DFT results

r2SCAN+rVV10//rev-vdW-DF2 run on reaction Ru(acac)2(CO)2* → Ru(acac)2(CO)* + CO* on Ru(0001) precovered with 5.0 H per nm², 1.59 nm² cell, acac: acetylacetonate (remark: the same calculation in rev-vdW-DF2 missed its lab check on clean surfaces' barriers; the search may have missed a lower arrangement of the layer) finished: activation energy (Ea) relative to the adsorbed reactant state = 0.16 eV, TS energy shift, covered minus clean surface, gas-referenced = 0.18 eV
optB88-vdW//rev-vdW-DF2 run on H-transfer step from adsorbed CH2CHCHCH2 to the Mo(110) surface, CH2CHCHCH2* → CH2CHCHCH* + H* (remark: the same calculation in rev-vdW-DF2 missed its lab check) finished: activation energy (Ea) relative to the adsorbed reactant state = 0.58 eV, transition-state level on the energy profile, with the gas-phase reactant as zero = -2.09 eV
optB88-vdW//rev-vdW-DF2 run on H-transfer step from adsorbed CH2CCCHCHC to the Ir(211) surface, CH2CCCHCHC* → CHCCCHCHC* + H* (remark: the same calculation in rev-vdW-DF2 missed its lab check) finished: activation energy (Ea) relative to the adsorbed reactant state = 0.72 eV
r2SCAN+rVV10//rev-vdW-DF2 run on H-transfer step from adsorbed BHF to the Rh(211) surface, BHF* → BF* + H* (remark: the same calculation in rev-vdW-DF2 missed its lab check; the saddle is mainly another motion than the bond's breaking; the slab's lower magnetic state isn't used) finished: activation energy (Ea) relative to the adsorbed reactant state = 0.03 eV
rev-vdW-DF2 run on SiH2OCH(CH3)2(ads) → CH3CH(CH3)O(ads) + SiH2(ads) on C54-phase TiSi2(111) with Si termination (remark: this method missed its lab check) finished: activation energy (Ea) relative to the adsorbed reactant state = 0.34 eV
rev-vdW-DF2 run on the reaction Al(CH3CH(CH2)CH3)2Br* → Al(CH3CH(CH2)CH3)2* + Br* on Al-terminated γ-TiAl(110) (remark: this method missed its lab check) finished: activation energy (Ea) relative to the adsorbed reactant state = 0.13 eV, transition-state level on the energy profile, with the gas-phase reactant as zero = -1.41 eV
optB88-vdW//rev-vdW-DF2 run on dissociation of adsorbed Ti(NH)Br4 into adsorbed Ti(NH)Br3 and Br on the N/Ti-terminated TiN(100) surface (remark: the same calculation in rev-vdW-DF2 missed its lab check) finished: activation energy (Ea) relative to the adsorbed reactant state = 0.35 eV